DFT results

the gas-phase dissociative electron attachment e⁻ + Pt(OH)2 → Pt(OH) + OH⁻ | ωB97M-V//ωB97X-D3(BJ) (remark: not checked against measurements; a ground state's spin is unsure) | 0 K thermochemical threshold energy 1.78 eV
gas-phase DEA reaction HfClBr + e⁻ → HfCl⁻ + Br | CCSD(T)//ωB97X-D3(BJ) (remark: not checked against measurements) | 0 K thermochemical threshold energy 4.08 eV
ion-pair production in the gas phase (e + CCl2BrI → CClBrI⁺ + Cl⁻ + e) | CCSD(T)//ωB97X-D3(BJ) (remark: not checked against measurements) | 0 K thermochemical threshold energy 7.08 eV
gas-phase dissociative electron attachment e⁻ + Ag(allyl) → Ag⁻ + allyl | ωB97M-V//ωB97X-D3(BJ) (remark: not checked against measurements) | 0 K thermochemical threshold energy 0.17 eV
gas-phase dissociative ionization e⁻ + CH2FCF2 → CH2=CF2 + F⁺ + 2 e⁻, parent molecule: 1,1,2-trifluoroethyl radical | r²SCAN-D4//ωB97X-D3(BJ) (remark: not checked against measurements) | 0 K thermochemical threshold energy 19.69 eV
Br⁻ production by DEA to gas-phase OBr2 with BrO as the neutral fragment | CCSD(T)//ωB97X-D3(BJ) (remark: not checked against measurements) | 0 K thermochemical threshold energy -1.96 eV
gas-phase dissociative electron attachment e⁻ + AlHPh → AlPh + H⁻ | ωB97M-V//ωB97X-D3(BJ) (remark: not checked against measurements) | 0 K thermochemical threshold energy 1.07 eV
the gas-phase dissociative electron attachment e⁻ + SiMe2F(NHSiMe3) → SiMe2(NHSiMe3) + F⁻ | PBE0-D3(BJ)//ωB97X-D3(BJ) (remark: not checked against measurements) | 0 K thermochemical threshold energy 3.46 eV
e + IrOF4 → F + IrOF3+ + 2e (dissociative ionization, gas phase) | B2GP-PLYP-D3(BJ)//ωB97X-D3(BJ) (remark: not checked against measurements) | 0 K thermochemical threshold energy 14.06 eV
Cl⁻ production by DEA to gas-phase InCl3(OH2) with InCl2(OH2) as the neutral fragment | PBE0-D3(BJ)//ωB97X-D3(BJ) (remark: not checked against measurements) | 0 K thermochemical threshold energy 0.25 eV
ion-pair production in the gas phase (e + FeH2(CO)4 → FeH(CO)4⁺ + H⁻ + e) | ωB97M-V//ωB97X-D3(BJ) (remark: not checked against measurements; far from the other functionals; the double hybrid and the other functionals disagree) | 0 K thermochemical threshold energy 9.68 eV
the gas-phase dissociative electron attachment e⁻ + Nb(NtBu)H → Nb(NtBu)⁻ + H | B2GP-PLYP-D3(BJ)//ωB97X-D3(BJ) (remark: not checked against measurements; spin-contaminated) | 0 K thermochemical threshold energy 2.04 eV
gas-phase DEA reaction CrOCl4 + e⁻ → CrOCl3⁻ + Cl | B2GP-PLYP-D3(BJ)//ωB97X-D3(BJ) (remark: not checked against measurements) | 0 K thermochemical threshold energy -3.60 eV
gas-phase dissociative ionization e⁻ + AsH2Me → AsHMe⁺ + H + 2 e⁻ | CCSD(T)//ωB97X-D3(BJ) (remark: not checked against measurements) | 0 K thermochemical threshold energy 11.59 eV
gas-phase dissociative electron attachment e⁻ + InMe2(SH) → InMe2⁻ + SH | ωB97M-V//ωB97X-D3(BJ) (remark: not checked against measurements) | 0 K thermochemical threshold energy 2.20 eV
gas-phase ion-pair formation e⁻ + InCl2(NEtMe) → InCl2⁻ + NEtMe⁺ (rearranged) + e⁻ | r²SCAN-D4//ωB97X-D3(BJ) (remark: not checked against measurements) | 0 K thermochemical threshold energy 4.26 eV
the gas-phase ion-pair formation e⁻ + ZrF → Zr⁺ + F⁻ + e⁻ | PBE0-D3(BJ)//ωB97X-D3(BJ) (remark: not checked against measurements; a ground state's spin is unsure; an atom's spin-orbit lowering may be too small) | 0 K thermochemical threshold energy 9.38 eV
gas-phase DEA reaction TaO2H + e⁻ → TaO2⁻ + H | CCSD(T)//ωB97X-D3(BJ) (remark: not checked against measurements) | 0 K thermochemical threshold energy 0.61 eV
the gas-phase dissociative electron attachment e⁻ + RuCpH(CO) → RuCp(CO)⁻ + H | B2GP-PLYP-D3(BJ)//ωB97X-D3(BJ) (remark: not checked against measurements) | 0 K thermochemical threshold energy 1.63 eV
the gas-phase dissociative ionization e⁻ + PbH → Pb⁺ + H + 2 e⁻ | ωB97M-V//ωB97X-D3(BJ) (remark: not checked against measurements) | 0 K thermochemical threshold energy 8.90 eV
dissociative electron attachment to gas-phase Pt(O2CH) giving Pt⁻ + O2CH | PBE0-D3(BJ)//ωB97X-D3(BJ) (remark: not checked against measurements) | 0 K thermochemical threshold energy 1.02 eV
gas-phase ion-pair process e⁻ + CHF2CH2 → CHF2⁺ + CH2⁻ + e⁻, parent molecule: 2,2-difluoroethyl radical | r²SCAN-D4//ωB97X-D3(BJ) (remark: not checked against measurements) | 0 K thermochemical threshold energy 12.45 eV
H⁺ fragment ion production via e⁻ + NH2F → NHF + H⁺ + 2e⁻ in the gas phase | CCSD(T)//ωB97X-D3(BJ) (remark: not checked against measurements) | 0 K thermochemical threshold energy 17.42 eV
gas-phase dissociative ionization e⁻ + C2H3F → CH2=CF⁺ + H + 2 e⁻, parent molecule: fluoroethylene | B2GP-PLYP-D3(BJ)//ωB97X-D3(BJ) (remark: this method's mean absolute error is over its lab check's limit) | 0 K thermochemical threshold energy 13.50 eV
gas-phase dissociative ionization e⁻ + ZnMe → Zn⁺ + CH3 + 2 e⁻ | ωB97M-V//ωB97X-D3(BJ) (remark: not checked against measurements) | 0 K thermochemical threshold energy 10.08 eV
the gas-phase dissociative electron attachment e⁻ + SiH(NH2)3 → Si(NH2)3 + H⁻ | PBE0-D3(BJ)//ωB97X-D3(BJ) (remark: not checked against measurements) | 0 K thermochemical threshold energy 3.24 eV
gas-phase dissociative electron attachment e⁻ + TiCpBr3 → TiCpBr2⁻ + Br | PBE0-D3(BJ)//ωB97X-D3(BJ) (remark: not checked against measurements) | 0 K thermochemical threshold energy 1.28 eV
gas-phase reaction e + BaCl → Cl⁺ + Ba + 2e | B2GP-PLYP-D3(BJ)//ωB97X-D3(BJ) (remark: not checked against measurements) | 0 K thermochemical threshold energy 17.56 eV
F atom loss on electron ionization of gaseous SnFI2 leaving a rearranged SnI2⁺ cation and 2 free electrons | r²SCAN-D4//ωB97X-D3(BJ) (remark: not checked against measurements) | 0 K thermochemical threshold energy 11.98 eV
gas-phase dissociative ionization e⁻ + Al(iBu)Cl2 → Al(iBu)Cl + Cl⁺ + 2 e⁻ | r²SCAN-D4//ωB97X-D3(BJ) (remark: not checked against measurements) | 0 K thermochemical threshold energy 18.04 eV
the gas-phase dissociative electron attachment e⁻ + TeH(CF3) → TeH⁻ + CF3 | CCSD(T)//ωB97X-D3(BJ) (remark: not checked against measurements) | 0 K thermochemical threshold energy 0.15 eV
Br⁻ production by DEA to gas-phase SeOBr2 with SeOBr as the neutral fragment | ωB97M-V//ωB97X-D3(BJ) (remark: not checked against measurements) | 0 K thermochemical threshold energy -1.71 eV